First-principles data

| formula | case | method | remark | quadrupole coupling C_Q of ¹¹⁵In [MHz] | field-gradient asymmetry η |
|---|---|---|---|---|---|
| amorphous In-Ga-Zn oxide (In:Ga:Zn = 2:1:2) | In atom (with a share of the trapped electrons; neighbours O at 2.15, 2.19, 2.19 and 2.19 Å; nearest metal Zn at 2.76 Å; 1.76 Å from the defect) at an O vacancy (charge 0; the missing O was bonded to 1 In, 1 Ga and 1 Zn; nearest metals Zn at 1.7 Å, In at 1.8 Å, Ga at 2.4 Å, Zn at 2.9 Å and In at 3.2 Å) | LAK on r2SCAN geometries | such values missed their lab check, which had only other elements; a learned potential made the glass | 337 | 0.21 |